{"compound": "dried amorphous SiO₂ surface with strained, exposed Si and a free OH density of 1.4 nm⁻²", "system": "C atom (bonded to 3 H and C) of intact adsorbed SiMe3(OEt), coverage 0.69 per nm²", "method": "r2SCAN ΔSCF on r2SCAN+rVV10 geometries", "remark": "not checked against measurements; one small patch, and a learned potential made the glass; the surface is metastable, as it has a lower form", "core-level C 1s binding-energy shift (relative to C bonded to 3 H and C in gaseous SiMe3(OEt)) [eV]": 0.54, "initial-state part of the C 1s shift (relative to C bonded to 3 H and C in gaseous SiMe3(OEt)) [eV]": 1.35, "final-state (screening) part of the C 1s shift (relative to C bonded to 3 H and C in gaseous SiMe3(OEt)) [eV]": -0.81}
{"compound": "bare Ru(0001) surface", "system": "C atom (bonded to 2 H, N and C; one of 2 alike) of intact adsorbed SiMe3(NEt2), coverage 0.99 per nm²", "method": "RPBE ΔSCF on r2SCAN+rVV10 geometries", "remark": "not checked against measurements", "core-level C 1s binding-energy shift (relative to C bonded to 2 H, N and C in gaseous SiMe3(NEt2), after adding the adsorbate-free surface's work function) [eV]": -0.53}